DFT results

We ran PBEsol on Y2SnC (space group P63/mmc) and found that its single-crystal elastic constant C33 is 162.5 GPa, its single-crystal elastic constant C44 is 51.65 GPa, its Voigt-Reuss-Hill Poisson ratio ν_VRH is 0.239, its polycrystalline longitudinal sound velocity is 5.141 km/s, its isotropic aggregate VS is 3.010 km/s and its Debye temperature ΘD from the average sound velocity is 355.7 K. We ran HISS on Mn2N (space group P63/mmc) and found that its single-crystal elastic constant C33 is 760.4 GPa, its single-crystal elastic constant C44 is 186.8 GPa, its Voigt-Reuss-Hill Poisson ratio ν_VRH is 0.199, its polycrystalline longitudinal sound velocity is 8.377 km/s, its isotropic aggregate VS is 5.138 km/s and its Debye temperature ΘD from the average sound velocity is 824.4 K. We ran PBEsol on La2Pd4P3 (space group I-4m2) and found that its single-crystal elastic constant C33 is 237.1 GPa, its single-crystal elastic constant C44 is 45.07 GPa, its Voigt-Reuss-Hill Poisson ratio ν_VRH is 0.330, its polycrystalline longitudinal sound velocity is 5.092 km/s, its isotropic aggregate VS is 2.565 km/s and its Debye temperature ΘD from the average sound velocity is 324.9 K. We ran r2SCAN on LaCrH6 (space group R-3m) (remark: not the ground state) and found that its single-crystal elastic constant C33 is 72.45 GPa, its single-crystal elastic constant C44 is 29.27 GPa, its max. atomic spin moment ms is 2.153 μB, its Voigt-Reuss-Hill Poisson ratio ν_VRH is 0.250, its polycrystalline longitudinal sound velocity is 5.032 km/s and its isotropic aggregate VS is 2.906 km/s.